Computed values

transition-state theory on rev-vdW-DF2//r2SCAN+rVV10 run on clean W(110), reaction [CH3O3S]* + HfCl4 → Cl* + [CH3O3S]HfCl3* at a full inhibitor layer of methanesulfonic acid (bound by MeSO3H → CH3SO3* + ½ H2; 6.1 per nm²), less one molecule per cell,, 1.48 nm² supercell, gas pressure 10 Pa (remark: not checked against measurements; an unconfirmed saddle; the product can fall back, so it assumes a further step that takes 1 s; with estimated vibrations) finished: lg(r_net / s⁻¹) per site, competing pathways excluded, T = 150 °C = -9.7, lg(r_net / s⁻¹) per site, competing pathways excluded, T = 250 °C = -10.5, lg(r_net / s⁻¹) per site, competing pathways excluded, T = 350 °C = -11.1
DD-PBE0 run on F on O's site in amorphous InGaZnO4 (cooled at 270 K/ps), at an O site originally bonded to Ga at 1.88 Å, In at 2.18 Å, Ga at 2.22 Å, In at 2.30 Å, Fermi level at the conduction band minimum, against ½F2 and ½O2 (remark: a learned potential made the glass; not checked against measurements; one site in one model; may include the glass's own relaxation) finished: formation energy in charge state +1 = -0.10 eV
ωB97M-V//ωB97X-D3(BJ) run on gas-phase dissociative ionization e⁻ + SnMe3(OH) → SnMe3 + OH⁺ + 2 e⁻ (remark: not checked against measurements) finished: thermochemical onset at 0 K = 17.06 eV
r2SCAN+rVV10//rev-vdW-DF2 run on reaction AlH(EtCp)* → Al(EtCp)* + H* on Al/Ir-terminated IrAl(110) (remark: the same calculation in rev-vdW-DF2 missed its lab check; DFT didn't follow the whole path) finished: Ea from the adsorbed reactant = 0.69 eV
ωB97X-D3(BJ) run on gaseous Sn(OH)(OiPr)⁺, doublet, cation of: hydroxo(isopropoxo)tin finished: minimum Sn–O distance between central atom and ligand = 1.938 Å, maximum Sn–O distance (central atom to ligand) = 2.219 Å, angle subtended at Sn by two O atoms = 84 deg
HSE06 ΔSCF on r2SCAN+rVV10 geometries run on α-cristobalite SiO2 (101) with silanol number αOH = 4.9 nm⁻² (single silanols), surface O atom (bonded to H and Si, and to Ta of the adsorbate; donating an H bond to O; level with the adsorbate-free surface's top heavy atom) beside intact adsorbed TaF5, 0.61 nm⁻² coverage (remark: its lab check passed, but had no case like this) finished: O 1s XPS peak position on a binding-energy scale zeroed at the adsorbate-free surface's vacuum level and calibrated with one measured line = 539.82 eV, O 1s BE shift from the substrate signal = 1.87 eV
r2SCAN-D4//ωB97X-D3(BJ) run on gaseous Ge2H6, name: digermane (remark: not checked against measurements) finished: adiabatic IP = 9.20 eV
LAK on r2SCAN geometries run on amorphous gallium zinc oxide with an atomic Ga:Zn ratio of 1:1, Zn atom (bonded to 4 O; 2.62 Å from the defect) at an O vacancy (charge +2; the missing O was bonded to 1 Ga and 3 Zn; nearest metals Ga at 2.5 Å, Zn at 2.6 Å, Zn at 2.7 Å, Zn at 2.8 Å and Ga at 3.6 Å) (remark: such values missed their lab check; a learned potential made the glass; includes a lasting rearrangement of the glass) finished: ⁶⁷Zn C_Q = -20.0 MHz
ωB97M-V//ωB97X-D3(BJ) run on the gas-phase dissociative electron attachment e⁻ + YCl2(NHMe) → YCl2⁻ + NHMe (remark: not checked against measurements) finished: thermochemical onset at 0 K = 2.45 eV
r2SCAN+rVV10 run on clean GaAs(001)-c(4×4)α surface, reaction AsH3(g) → AsH2* + H* (dissociative adsorption; AsH2 goes to the Ga atom and H to the As atom) at the two atoms of one dimer (bare Ga and bare As), middle dimer in its block, cell area 1.28 nm² (remark: not checked against measurements) finished: adsorption energy before reaction (negative if bound) = -0.64 eV, reaction energy from separated reactants to product = -0.65 eV
HISS run on O vacancy with added H near the amorphous Al2O3/amorphous SiO2 interface, in the amorphous Al2O3, 0.6 Å away from interface 1 (remark: one site in one model; shallow levels aren't counted; the passivant doesn't stay bonded at the defect; includes a wider rearrangement of the stack; its depth differs with its charge) finished: q(EF = E_VBM), a-Al2O3 = 3 e, stable charge state with the Fermi level at the conduction band minimum of a-Al2O3 = -1 e
r2SCAN-D4//PBE0-D3(BJ) run on gas-phase reaction MoCpH(CO)3 + NH3 → MoCp(NH2)(CO)3 + H2 (remark: not checked against measurements) finished: reaction enthalpy at 298 K = 79.4 kJ/mol
PBEsol on r2SCAN+rVV10 geometries run on a free-standing (111) film of 5 cation layers cut from polar orthorhombic (Pca21) Hf0.5Zr0.5O2, polar axis c, Hf and Zr in alternate planes, with 4 HF taken up on each face per 45 Å² cell (remark: not checked against measurements) finished: parent-crystal ΔE vs. bulk monoclinic (P21/c) = 55.2 meV per cation
r2SCAN on r2SCAN+rVV10 geometries run on hydroxylated monoclinic HfO2(-111), with 2.3 terminal OH and 2.3 bridging OH per nm², O atom (bonded to C, and to Hf of the surface; one of 2 alike) of intact adsorbed tricarbonyl(2,3-dimethylbutadiene)ruthenium, coverage 0.76 per nm² finished: ground-state q_Bader(O) = -1.21 e, Bader charge on core-ionised O, counting the hole's positive charge = -0.74 e, extra electrons in the adsorbate's Bader volumes with the core hole relative to the ground state (overestimate of charge transfer) = 0.08
HSE06 on r2SCAN+rVV10 geometries run on La-doped wurtzite GaN with La on 8.33% of cation sites, (0001) film, -1% biaxial strain, Ga44La4N48 SQS cell, homogeneous polarization switching via the h-BN-like structure finished: computed bandgap energy (at the transition state) = 2.49 eV
scalar-relativistic r2SCAN run on free pair of neutral fluorine and sodium atoms, lowest electronic state identified finished: energy of the HOMO with the atoms 1.4 Å apart = -4.90 eV, energy of the HOMO with the atoms 1.5 Å apart = -5.29 eV
DLPNO-CCSD(T)/CBS//B3LYP-D4 plus ωB97M-V/SMD solvation with no outer waters run on formation of [TaO(C2H4NO2)2(OH)(H2O)] and H2O from [TaO(C2H4NO2)(OH)2(H2O)] and C2H5NO2 in aqueous solution, ligand, in any protonation state: glycinate (remark: not checked against measurements, and ωB97M-V/SMD's mean absolute error on binding constants is 8.1 log units) finished: log K at 25 °C = 2.4
r2SCAN+rVV10 run on amorphous Si4O5N2, one NH3 molecule, at one cell's lowest site, centred 2.17 Å from the nearest atom of the undisturbed glass, closest contact N to Si 1.98 Å, at rest (remark: a learned potential made the glass) finished: net charge of the molecule from Bader analysis = 0.05 e, greatest distance between bonded atoms of the molecule = 1.028 Å, maximum atomic displacement of the glass = 0.32 Å, strain energy E_strain of the host glass = 1.23 eV
BEEF-vdW on rev-vdW-DF2 geometries run on clean Mo(110), ordered monolayer of the amine C4H11N (R-NH2 → RNH2*, R = butyl), molecular coverage 4.09 nm⁻², 2 per periodic cell (remark: not checked against measurements) finished: average reaction energy per adsorbate (uncoated surface and gas as reference, negative = favourable) = -0.91 eV, work function of the bare surface = 4.79 eV
LAK run on B31 rhodium germanide, r2SCAN-relaxed structure, b < a < c finished: average Fermi velocity = 4.90 ×10⁵ m/s
r2SCAN+rVV10 run on a 3-atom Ir cluster on Si(111), with one CH3 on each top Si atom, unreacted with the surface (remark: this method missed its lab check; may include a change of the surface itself; rests on an intact structure that is metastable against reacting with the surface; the flat form may be barely stable, or a saddle) finished: energy of the heaped or upright form less the flat-lying form = -1.29 eV
G₀W₀@r2SCAN + r2SCAN relaxation energies run on α-Al2O3 (R-3c), interstitial Ar (remark: the carriers may be the host's own; a lower state may be missing; the guest may have taken a host atom's site; an unsure finite-size correction; the host's gap may be too narrow; the carriers probably lie mostly on the host's atoms; not converged with the cell's size; not checked against measurements) finished: (3+/2+) CTL above the VBM = 1.83 eV
DD-r2SCAN run on diamond-cubic germanium, ruthenium on a lattice site (Ru(Ge)), ground-state structure at each charge state q finished: relaxation volume of the defect with charge -1, electron chemical potential at the VBM = -2.3 Å3, relaxation volume in charge state -1 with the Fermi level at the conduction band minimum = -10.0 Å3, minimum dE_f/dε over defect orientations for biaxial tensile strain in the (001) plane, q = -1, EF at the VBM = -18 meV/%, maximum dE_f/dε over defect orientations for biaxial tensile strain in the (001) plane, q = -1, EF at the VBM = 30 meV/%, rate of change of the formation energy with uniaxial-stress tensile strain along [110], q = -1, Fermi energy at the valence band edge, lowest value over orientations = -45 meV/%, max ∂E_form/∂ε for [110] uniaxial stress, tension positive, maximum taken over orientations, charge state q = -1, εF = VBM = 27 meV/%
ωB97M-V without VV10//ωB97X-D3(BJ) run on gaseous Ag(NH3), name: amminesilver finished: dipole moment = 4.33 D
transition-state theory on RPBE//r2SCAN+rVV10 run on clean Si0.5Ge0.5(001)-2×1, reaction SiH3CH3(g) → SiH2CH3* + H* (dissociative adsorption) at the two atoms of one dimer (bare Si and bare Si), 2.46 nm² cell (remark: r2SCAN+rVV10 missed its lab check on barriers; one random arrangement of the alloy) finished: decadic logarithm of the rate per available site in 1/s, from the gas phase over the barrier, at 1 Torr and 400 °C = -1.3, decadic logarithm of the rate per available site in 1/s, from the gas phase over the barrier, at 1 Torr and 600 °C = -0.5, decadic logarithm of the rate per available site in 1/s, from the gas phase over the barrier, at 1 Torr and 800 °C = 0.1, decadic logarithm of the rate per available site in 1/s, from the gas phase over the barrier, at 1 Torr and 1000 °C = 0.4
B2GP-PLYP-D3(BJ)//ωB97X-D3(BJ) run on the gas-phase dissociative electron attachment e⁻ + AlFCl2 → AlCl2⁻ + F (remark: not checked against measurements) finished: thermochemical onset at 0 K = 4.30 eV
r2SCAN+rVV10 run on one Mo atom on free-standing monolayer h-BN with a four-atom hole (one N and its three neighbours) whose 6 rim atoms each carry one H, where it lands, in a periodic sheet of 74 atoms finished: highest occupied eigenvalue aligned to the electrostatic vacuum potential on the atom's side = -4.72 eV, energy of the lowest unoccupied state referenced to the atom-side vacuum level = -1.75 eV
DFT-HSE06 run on monoclinic As2Se3 (P21/c), interstitial N, with the pure elements as reservoirs (remark: a lower state may be missing; not checked against measurements) finished: defect formation enthalpy with the Fermi energy at midgap = 2.14 eV, ground-state defect charge for EF − EV = Eg/2 = -1 e, formation energy E_f of the defect with charge -1 for a Fermi level at the top of the valence band = 3.17 eV
DFT-r2SCAN run on wurtzite gallium nitride (P6_3mc), platinum in an interstitial position (Pt(i)), charge state 0 (remark: such values missed their lab check) finished: N 1s binding energy shift relative to defect-free bulk in the initial-state approximation (single atom 2.0 Å from the defect centre) = -0.44 eV, N 1s binding energy shift relative to defect-free bulk in the initial-state approximation (single atom 2.1 Å from the defect centre) = -0.42 eV, N 1s binding energy shift relative to defect-free bulk in the initial-state approximation (single atom 2.5 Å from the defect centre) = -0.02 eV, N 1s binding energy shift relative to defect-free bulk in the initial-state approximation (single atom 2.9 Å from the defect centre) = -0.03 eV, N 1s binding energy shift relative to defect-free bulk in the initial-state approximation (single atom 3.2 Å from the defect centre) = 0.32 eV, average initial-state N 1s core-level shift (CLS, binding-energy scale) from pristine bulk for 2 atoms in the shell 3.4 Å from the defect center, lower in value of the shell's 2 environments = -0.14 eV
DFT-HSE06 run on regular Si-Si bond with added 2 F near the interface of SiO2 on Si(001) (model 2), in the silicon, 1.9 Å away from interface 1 (remark: one site in one model; the defect moves or rebonds away from this site) finished: integrated spin density in charge state +1 = 1 μ_B, largest local magnetic moment by Hirshfeld analysis, on Si, charge state +1 = 0.32 μ_B
rev-vdW-DF2 run on Ti(C2H4)Cl3 on the Al-terminated (110) surface of Al3Ti finished: longest intra-adsorbate Ti-Cl bond length = 2.50 Å
ωB97M-V//ωB97X-D3(BJ) run on the gas-phase dissociative ionization e⁻ + SeMe → Se + CH3⁺ + 2 e⁻ (remark: not checked against measurements) finished: thermochemical onset at 0 K = 12.43 eV